First-principles data

[r²SCAN] hexagonal Nd-Co-Ga compound NdCo3Ga2 in P6/mmm, No. 191: gallium 4p occupation number per atom = 2.4, barycentre of the filled part of the Ga 4p band referenced to the Fermi energy = -3.47 eV
[r2SCAN+rVV10] Cs4ThNp3Se8 in R-3m: neptunium 5f occupation number per atom = 4.2, barycentre of the filled part of the Np 5f band referenced to the Fermi energy = -1.57 eV, selenium 4p occupation number per atom = 4.7, barycentre of the filled part of the Se 4p band referenced to the Fermi energy = -3.86 eV
[r2SCAN+rVV10] C6H4Cl3N in P21: chlorine 3p occupation number per atom = 5.1, VBM-referenced center of mass of the occupied Cl 3p partial DOS = -3.78 eV
[r2SCAN+rVV10] monoclinic plutonium tin bromide (PuSnBr5) in P21/m, No. 11: plutonium 6d occupation number per atom = 1.9, plutonium 5f occupation number per atom = 5.3, VBM-referenced center of mass of the occupied Pu 5f partial DOS = -0.69 eV, tin 5s occupation number per atom = 2.0, VBM-referenced center of mass of the occupied Sn 5s partial DOS = -5.28 eV, tin 5p occupation number per atom = 1.4
[r2SCAN+U] tetragonal titanium vanadium molybdenum oxide (TiVMoO6) in P42nm, No. 102: oxygen 2p occupation number per atom = 4.9, VBM-referenced center of mass of the occupied O 2p partial DOS = -4.32 eV
[r²SCAN] tetragonal Zr-Mo compound ZrMo4 in I4/m, No. 87: zirconium 4d occupation number per atom = 3.1, barycentre of the filled part of the Zr 4d band referenced to the Fermi energy = -2.09 eV, molybdenum 4d occupation number per atom = 5.2, barycentre of the filled part of the Mo 4d band referenced to the Fermi energy = -2.37 eV
[r²SCAN] Ti2AuSn in P4/mmm: titanium 3d occupation number per atom = 2.9, barycentre of the filled part of the Ti 3d band referenced to the Fermi energy = -1.88 eV, gold 5d occupation number per atom = 9.5, barycentre of the filled part of the Au 5d band referenced to the Fermi energy = -5.45 eV, tin 5s occupation number per atom = 1.4, barycentre of the filled part of the Sn 5s band referenced to the Fermi energy = -8.46 eV
[r²SCAN] BaAgInSn2 in I-4m2: barium 5p occupation number per atom = 6.0, barycentre of the filled part of the Ba 5p band referenced to the Fermi energy = -14.37 eV, silver 4d occupation number per atom = 9.8, barycentre of the filled part of the Ag 4d band referenced to the Fermi energy = -4.97 eV, indium 5s occupation number per atom = 1.2, barycentre of the filled part of the In 5s band referenced to the Fermi energy = -6.01 eV
[r²SCAN] orthorhombic Hf-Ru-Sn compound Hf3Ru4Sn in Pmmm, No. 47: hafnium 5d occupation number per atom = 2.8, barycentre of the filled part of the Hf 5d band referenced to the Fermi energy = -3.25 eV, ruthenium 4d occupation number per atom = 7.4, barycentre of the filled part of the Ru 4d band referenced to the Fermi energy = -2.92 eV, tin 5s occupation number per atom = 1.2, barycentre of the filled part of the Sn 5s band referenced to the Fermi energy = -9.11 eV
[r²SCAN] rhombohedral Ca-Zn-Ga compound Ca2Zn12Ga5 in R-3m, No. 166: zinc 3d occupation number per atom = 10, barycentre of the filled part of the Zn 3d band referenced to the Fermi energy = -8.00 eV, gallium 4s occupation number per atom = 1.4, barycentre of the filled part of the Ga 4s band referenced to the Fermi energy = -6.86 eV, gallium 4p occupation number per atom = 3.0, barycentre of the filled part of the Ga 4p band referenced to the Fermi energy = -4.18 eV
[r2SCAN+rVV10] tetragonal Fr2HF in I41/amd, No. 141: hydrogen 1s occupation number per atom = 1.6, VBM-referenced center of mass of the occupied H 1s partial DOS = -0.67 eV, fluorine 2p occupation number per atom = 5.8, VBM-referenced center of mass of the occupied F 2p partial DOS = -3.42 eV
[r²SCAN] anticotunnite Li2S: sulfur 3p occupation number per atom = 5.4, VBM-referenced center of mass of the occupied S 3p partial DOS = -1.56 eV
[r2SCAN+rVV10] rhombohedral CmAt3 in R-3, No. 148: occupation number n_6d per Cm atom = 1.9, ε_6d − E_VBM (Cm, occupied states) = -2.47 eV, occupation number n_5f per Cm atom = 7.1, ε_5f − E_VBM (Cm, occupied states) = -2.94 eV, astatine 6p occupation number per atom = 5.2, VBM-referenced center of mass of the occupied At 6p partial DOS = -1.43 eV
[r²SCAN] triclinic AcHgH2F8 in P-1, No. 2: mercury 5d occupation number per atom = 9.5, VBM-referenced center of mass of the occupied Hg 5d partial DOS = -4.94 eV, actinium 6d occupation number per atom = 0.8, VBM-referenced center of mass of the occupied Ac 6d partial DOS = -2.66 eV, actinium 5f occupation number per atom = 0.4, VBM-referenced center of mass of the occupied Ac 5f partial DOS = -2.13 eV
[r2SCAN+rVV10] orthorhombic barium zinc zirconium selenide (Ba2ZnZrSe5) in Cmc21, No. 36: barium 5p occupation number per atom = 6.0, VBM-referenced center of mass of the occupied Ba 5p partial DOS = -12.32 eV, zinc 3d occupation number per atom = 10, VBM-referenced center of mass of the occupied Zn 3d partial DOS = -6.29 eV, zirconium 4d occupation number per atom = 2.6, selenium 4p occupation number per atom = 5.1
[r²SCAN] hexagonal V4GeSiN2 in P-6m2, No. 187: silicon 3p occupation number per atom = 2.9, barycentre of the filled part of the Si 3p band referenced to the Fermi energy = -4.01 eV, nitrogen 2p occupation number per atom = 4.1, barycentre of the filled part of the N 2p band referenced to the Fermi energy = -6.41 eV
[r²SCAN] rhombohedral Zr-Nb-Fe compound Zr3NbFe8 in R3m, No. 160: zirconium 4d occupation number per atom = 3.2, barycentre of the filled part of the Zr 4d band referenced to the Fermi energy = -2.43 eV, niobium 4d occupation number per atom = 4.3, barycentre of the filled part of the Nb 4d band referenced to the Fermi energy = -2.49 eV, iron 3d occupation number per atom = 6.7, barycentre of the filled part of the Fe 3d band referenced to the Fermi energy = -2.63 eV
[r²SCAN] hexagonal Nb-Pt-Ga compound NbPtGa in P-6m2, No. 187: niobium 4d occupation number per atom = 4.2, barycentre of the filled part of the Nb 4d band referenced to the Fermi energy = -2.72 eV, platinum 5d occupation number per atom = 8.8, barycentre of the filled part of the Pt 5d band referenced to the Fermi energy = -4.41 eV, gallium 4s occupation number per atom = 1.1, barycentre of the filled part of the Ga 4s band referenced to the Fermi energy = -7.44 eV
[r2SCAN+rVV10] C6H5ClN6 in Pc: chlorine 3p occupation number per atom = 5.1, VBM-referenced center of mass of the occupied Cl 3p partial DOS = -3.18 eV
[r2SCAN+U] monoclinic VSb(PO4)2 in P21/m, No. 11: phosphorus 3p occupation number per atom = 1.0, VBM-referenced center of mass of the occupied P 3p partial DOS = -6.53 eV, oxygen 2p occupation number per atom = 5.0, VBM-referenced center of mass of the occupied O 2p partial DOS = -4.40 eV
[r²SCAN] monoclinic CsC2AsH6Se2 in C2/c, No. 15: cesium 5p occupation number per atom = 6.0, VBM-referenced center of mass of the occupied Cs 5p partial DOS = -7.63 eV, carbon 2p occupation number per atom = 3.5, arsenic 4s occupation number per atom = 1.3, VBM-referenced center of mass of the occupied As 4s partial DOS = -12.31 eV, arsenic 4p occupation number per atom = 2.7
[r²SCAN] tetragonal Mo-Pd-Cu compound Mo2Pd9Cu in P4/mmm, No. 123: molybdenum 4d occupation number per atom = 5.0, barycentre of the filled part of the Mo 4d band referenced to the Fermi energy = -3.02 eV, palladium 4d occupation number per atom = 9.2, barycentre of the filled part of the Pd 4d band referenced to the Fermi energy = -3.26 eV, copper 3d occupation number per atom = 9.8, barycentre of the filled part of the Cu 3d band referenced to the Fermi energy = -1.94 eV
[r²SCAN] tetragonal La-Ir-Pt-Al compound LaIrPtAl2 in P4/nmm, No. 129: platinum 5d occupation number per atom = 9.0, barycentre of the filled part of the Pt 5d band referenced to the Fermi energy = -3.82 eV, aluminum 3p occupation number per atom = 2.1, barycentre of the filled part of the Al 3p band referenced to the Fermi energy = -3.37 eV
[r²SCAN] Cs3KRu2O8 in P-3m1: cesium 5p occupation number per atom = 5.9, VBM-referenced center of mass of the occupied Cs 5p partial DOS = -8.12 eV, potassium 3p occupation number per atom = 5.9, VBM-referenced center of mass of the occupied K 3p partial DOS = -13.15 eV, ruthenium 4d occupation number per atom = 5.4, VBM-referenced center of mass of the occupied Ru 4d partial DOS = -5.66 eV
[r²SCAN] hexagonal Ba-Pd-In compound BaPd3In2 in P6/mmm, No. 191: barium 5p occupation number per atom = 5.9, barycentre of the filled part of the Ba 5p band referenced to the Fermi energy = -13.97 eV, palladium 4d occupation number per atom = 9.4, barycentre of the filled part of the Pd 4d band referenced to the Fermi energy = -2.99 eV, indium 5s occupation number per atom = 1.2, barycentre of the filled part of the In 5s band referenced to the Fermi energy = -6.00 eV
[r²SCAN] orthorhombic yttrium hafnium arsenide (Y3HfAs4) in Cmmm, No. 65: yttrium 4d occupation number per atom = 2.0, hafnium 5d occupation number per atom = 2.8, arsenic 4s occupation number per atom = 1.5, barycentre of the filled part of the As 4s band referenced to the Fermi energy = -11.29 eV, arsenic 4p occupation number per atom = 3.9, barycentre of the filled part of the As 4p band referenced to the Fermi energy = -3.24 eV
[r²SCAN] La2Pd6Si in P-3m1: silicon 3p occupation number per atom = 2.6, barycentre of the filled part of the Si 3p band referenced to the Fermi energy = -4.15 eV
[r2SCAN+U+rVV10] TlMnCl3 in Pnma: thallium 6s occupation number per atom = 1.9, VBM-referenced center of mass of the occupied Tl 6s partial DOS = -3.17 eV, thallium 6p occupation number per atom = 0.8, manganese 3d occupation number per atom = 5.2, VBM-referenced center of mass of the occupied Mn 3d partial DOS = -2.92 eV, chlorine 3p occupation number per atom = 5.6
[r²SCAN] orthorhombic Ba6Bi2Te3O18 in Immm, No. 71: barium 5p occupation number per atom = 5.9, VBM-referenced center of mass of the occupied Ba 5p partial DOS = -11.38 eV, bismuth 6s occupation number per atom = 1.7, VBM-referenced center of mass of the occupied Bi 6s partial DOS = -7.82 eV, bismuth 6p occupation number per atom = 1.2, VBM-referenced center of mass of the occupied Bi 6p partial DOS = -4.91 eV
[r²SCAN] hexagonal Ba-Ag-Ga compound Ba2Ag6Ga3 in P-62m, No. 189: gallium 4p occupation number per atom = 2.7, barycentre of the filled part of the Ga 4p band referenced to the Fermi energy = -2.07 eV
[r²SCAN] cubic iron aluminum boride (Fe21Al2B6) in Fm-3m, No. 225: iron 3d occupation number per atom = 6.7, barycentre of the filled part of the Fe 3d band referenced to the Fermi energy = -2.78 eV, aluminum 3p occupation number per atom = 2.6, barycentre of the filled part of the Al 3p band referenced to the Fermi energy = -3.70 eV, boron 2p occupation number per atom = 2.9, barycentre of the filled part of the B 2p band referenced to the Fermi energy = -4.39 eV
[r²SCAN] monoclinic yttrium scandium platinum antimonide (YScPt2Sb2) in Pm, No. 6: yttrium 4d occupation number per atom = 2.2, VBM-referenced center of mass of the occupied Y 4d partial DOS = -3.13 eV, scandium 3d occupation number per atom = 1.8, VBM-referenced center of mass of the occupied Sc 3d partial DOS = -2.62 eV, platinum 5d occupation number per atom = 9.0, VBM-referenced center of mass of the occupied Pt 5d partial DOS = -4.01 eV